{"formula": "S2 Se2 Sn1 Zr1", "sg": "Pm, No. 6", "case": "neutral O at an interstitial site, 24-site supercell, all Δμ = 0 relative to the elemental phases", "xc": "PBE+D3(BJ)", "energy of formation [eV]": -2.02}
{"formula": "Ge2 Si2 Ti1 W1(110) slab", "sg": "F222, No. 22", "case": "d_slab = 8.2 Å", "xc": "r2SCAN", "electronic density of states near the Fermi level (within about 0.2 eV) [states/eV per atom]": 0.523}